crystal & space group & system & theory & remark & result \\
\hline
nickel monophosphide & #61 & at the r2SCAN equilibrium geometry, lattice constants ordered a < c < b & GGA-PBEsol & - & mean Fermi velocity 3.42 ×10⁵ m/s \\
amorphous InGaZnO_x (In/Ga/Zn molar ratio 3/1/1) & - & H atom (neighbours In at 1.85 Å (which has 4 O), In at 1.87 Å (4 O); nearest O at 2.94 and 2.96 Å) at an O vacancy holding two H (charge 0; as two H on metals; the missing O was bonded to 3 In; nearest metals In at 2.0 Å, In at 2.2 Å, In at 2.5 Å, Zn at 2.6 Å and In at 3.6 Å) & r²SCAN & such values missed their lab check, which had only other elements; a learned potential made the glass & quadrupole coupling C_Q of ²H 0.061 MHz; field-gradient asymmetry η 0.31 \\
Ru & P63/mmc & step along [1-210] (that of faces tilted towards (10-10)) on the (10-11) surface, unreconstructed, terrace ending in a close pair of planes, one layer high, from the vicinal (30-32) surface with terraces 13.4 Å wide, second lowest-energy edge termination in PBEsol, whose least coordinated atom is Ru with 6 neighbours & r2SCAN+rVV10 on rescaled PBEsol geometries & run without spin, though a magnetic state lies lower; such dipoles came out smaller than the few measured ones & step dipole moment per period (positive if it lowers the work function) 0.315 D \\
alpha-aluminum oxide & #167 & substitutional Si impurity at the Al site next to an Al vacancy defect, charge -1, spin 1/2, about C1 symmetry, nucleus: Al with 6 O at 1.83 to 1.97 Å, 1.87 Å from the atom with the most spin & r2SCAN on HSE06 geometries & - & quadrupole coupling eQVzz/h of ²⁷Al -1.58 MHz; net spin on the atom (in its Voronoi cell) -0.007 electrons \\